DFT results

Crystal  Case  Method  Calculated band gap [eV]
stannite-type Cu₂ZnSnS₄  ε = +3% along [100], all other strain components zero  r²SCAN  0.21